Simulation summary

dititanium nitride (P42/mnm), point defect Ru_Ti, element-rich limits at μi = μi(pure element) or where a vacancy formation energy reaches zero, other compounds neglected by optB86b-vdW on r2SCAN geometries (remark: not checked against measurements) -> solution energy of Ru under Ti-rich conditions, relative to bulk Ru 1.91 eV, solution energy of Ru under N-rich conditions, relative to bulk Ru -0.27 eV
α-cristobalite SiO2(101) surface with 4.9 single silanol groups per nm², C atom (in C3H7AlO; bonded to H, O and 2 C) of the adsorbed product of the step O-AlMe(OiPr)* + H → O-Al(OiPr)* + CH4 (earlier: AlMe2(OiPr) monomer binds at O-H and loses Me as CH4), adsorption density 0.61 nm⁻² by r2SCAN+rVV10 (remark: the product may have lower forms) -> length of the C–H bond 1.10 Å, length of the C–O bond 1.44 Å, bonded C–C distance 1.52 Å, height h above the top non-H atom of the adsorbate-free slab 2.2 Å